ordered Ba0.5Sr0.5Al2O4 (space group Imm2, No. 44) / DFT (PBEsol) / lattice parameter a: 8.310 angstrom / unit cell dimension b: 9.086 angstrom / c: 5.079 angstrom
HfRhAs (10-10) surface (space group P-62m, No. 189), 17.2 Å slab / r2SCAN meta-GGA / mean density of states in a window of roughly ±0.2 eV centred on EF: 0.475 states/eV per atom
alpha-tellurium dioxide (101) surface (space group P41212, No. 92), 8.1 Å slab / DFT (PBEsol) / mean nearest-neighbour distance: 1.906 angstrom / slab thickness between the outermost nuclei: 6.875 angstrom / minimum interatomic distance: 1.865 angstrom
La7Bi3N2 (100) surface (space group Cmmm, No. 65), 7.7 Å slab / r2SCAN meta-GGA / mean density of states in a window of roughly ±0.2 eV centred on EF: 0.901 states/eV per atom
Hf3ZrS2Se6 (space group Cm), neutral Se vacancy (site 1 of 4), 36-atom cell, from the pure elements / r2SCAN+D3(BJ) / defect formation enthalpy ΔHf: 3.6 eV
BaMgBiF (space group P4/nmm), Ag substituting for Mg, 1 in 8 / SCAN+rVV10 (remark: doubtful: it includes the strain energy of another functional's geometry) / substitution energy: 1.0 eV
W4SiSe7 (space group C2/m), middle pair / rVV10 / energy change ΔE on forming the pair from isolated defects: -0.310 eV
Cs2Ni3S4 (space group P63/mmc, No. 194), bismuth substitutional on nickel, 1 out of 12 / BLYP (remark: doubtful: the moment doesn't fit the electron count, so bands are partly filled on this k-mesh) / computed widest DOS gap near the Fermi level EF: 0.466 eV / computed gap between the highest occupied and lowest unoccupied levels: 0.000 eV